* tetragonal ZrOS (P4/nmm): derived from G₀W₀@r2SCAN (with r2SCAN's spin-orbit coupling added) calculated mismatch between 0.8 eV and the gap by G0W0 with spin-orbit coupling 1.01 eV
* AgNa2Sb (Cmcm): derived from G₀W₀@r2SCAN (with r2SCAN's spin-orbit coupling added) calculated mismatch between 0.8 eV and the gap by G0W0 with spin-orbit coupling 0.47 eV